Simulation summary

SrAg2Te2 (C2/c), (001) surface, 13.5 Å film
functional: HSE06
avg. NN distance rNN: 2.903 Å
slab thickness between the outermost nuclei: 11.19 Å
shortest interatomic distance: 2.718 Å

(001) HfPtGe surface (Pnma, #62), 15.3 Å film
functional: GGA-PBEsol
specific surface energy: 2.27 J/m^2

HfZrMoN3 (P-6m2, #187), point defect Ta_Zr (site 1 of 2), 1 in 8
functional: r2SCAN+SOC
mean density of states in a window of roughly ±0.4 eV centred on EF: 0.495 states/eV per atom

In4N2AsSb (Pmm2), Te substituting for As, 1 in 4
functional: r²SCAN
ΔE_sub: 0.21 eV

MoPd12Au3 (P4/mmm, #123), point defect Li_Au (site 2 of 2), 1 in 6
functional: WC
mean density of states in a window of roughly ±0.4 eV centred on EF: 1.021 states/eV per atom

(100) Ru4Ir4Ni surface (I4/mmm, #139), 8.0 Å film
functional: HSE06
remark: doubtful: it includes the strain energy of another functional's geometry
specific surface energy: 3.41 J/m^2

In4Al4As3Sb5 (Cm, #8), point defect In_i^{0}, 32-atom cell
functional: HSE06
calculated widest gap in the density of states around EF: 0.385 eV
calculated E_gap (HOMO-LUMO): 0.000 eV

(11-20) SrAuP surface (P-6m2, #187), 4.3 Å film
functional: HSE06
remark: doubtful: it includes the strain energy of another functional's geometry
specific surface energy: 0.81 J/m^2